Calculated properties

Compound  System  Theory  Remark  EB(C 1s) (adsorbate-free surface E_vac = 0, calibrated to one experimental line) [eV]
(101) surface of α-cristobalite SiO2 with a single-silanol density of 4.9 nm⁻²  C atom (in C4H10O2Sb; bonded to 2 H, O and C; C-O 1.44 Å, C-C 1.51 Å) of the adsorbed product of the step O-H* + Sb(OEt)3 → O-Sb(OEt)2* + EtOH, surface coverage 0.61 nm⁻²  r²SCAN ΔSCF on r²SCAN+rVV10 geometries  its lab check passed, but had no case like this; the product may have lower forms; less sure, as electrons probably drifted into a level that the hole pulls down  291.96
HfO2(001) (monoclinic, hydroxylated, bridging OH at 7.6 nm⁻²)  C atom (bonded to 2 O, and to O of the surface) of intact adsorbed CO2, surface coverage 0.95 nm⁻²  HSE06 ΔSCF on r²SCAN+rVV10 geometries  its lab check passed, but had no case like this; a bond of the surface opens  294.54